First-principles data

Compound & Symmetry & Case & Functional & E$_{sol}$(O_N) [eV] & Solution energy of O on the N site at saturation [eV] & Change in supercell volume on replacing one nitrogen atom with oxygen [Å3] \\
\hline
Hf$_2$InN & No. 194 & single oxygen impurity atom & DFT-r2SCAN & -4.37 & 1.21 & -0.3 \\
Nb3N & Pnma & dilute O solute & DFT-r2SCAN & -4.25 & 0.19 & 0.3 \\